1. BiIn2O8W [Cmmm]: r2SCAN meta-GGA Re(ε) at 633 nm 4.6, imaginary relative permittivity (2nk) at 633 nm 1.4
2. CuRhZr [Cmcm]: r2SCAN meta-GGA Re(ε) at 633 nm -0.97, imaginary relative permittivity (2nk) at 633 nm 21
3. Ag6InSb [Pmm2]: r2SCAN meta-GGA Re(ε) at 633 nm -13, imaginary relative permittivity (2nk) at 633 nm 22
4. MoZn5 [Cmmm]: r2SCAN meta-GGA Re(ε) at 633 nm 7.8, imaginary relative permittivity (2nk) at 633 nm 20
5. N6Ti4Y [Cmcm]: r2SCAN meta-GGA Re(ε) at 633 nm 10, imaginary relative permittivity (2nk) at 633 nm 2.3
6. AuGa2MgSr [Imm2]: r2SCAN meta-GGA Re(ε) at 633 nm 7.0, imaginary relative permittivity (2nk) at 633 nm 21
7. MnFe [P-3m1]: r2SCAN meta-GGA Re(ε) at 633 nm -2.5, imaginary relative permittivity (2nk) at 633 nm 22
8. Pt3P2 [C2/c]: r2SCAN meta-GGA Re(ε) at 633 nm 2.9, imaginary relative permittivity (2nk) at 633 nm 23